{"compound": "m-HfO2", "system": "vacancy–vacancy defect pair (v_Hf–v_O), charge -3, spin 1/2, on the O site with 3 Hf at a mean 2.08 Å, about C1 symmetry, nucleus: O with 4 Hf at 2.10 to 2.27 Å, 2.1 Å from the atom with the most spin", "method": "PBEsol on HSE06 geometries", "remark": "the sign means little, as η is near 1", "quadrupole coupling eQVzz/h of ¹⁷O [MHz]": -0.85}
{"compound": "monoclinic ZnGaInO4", "space_group": "#10", "system": "missing zinc atom (v_Zn), Ga and Zn ordered in rows, charge +1, spin 1/2, about C1 symmetry, nucleus: O with 1 O at 1.32 Å, 1 Ga at 2.03 Å and 1 Zn at 2.18 Å, 1.32 Å from the atom with the most spin", "method": "r2SCAN on HSE06 geometries", "remark": "the state is in doubt", "quadrupole coupling eQVzz/h of ¹⁷O [MHz]": -13.6, "net spin on the atom (in its Voronoi cell) [electrons]": 0.338}